First-principles data

According to SevenNet-l3i5 (machine-learned potential), KLaSn2O6 in Amm2 has an atomic volume of 13.8 Å³/atom.
At the PET-OMat-S (machine-learned potential) level, Mg2Cd6S3Se5 in Cm, monoclinic shows an atomic volume of 27.7 Å³/atom.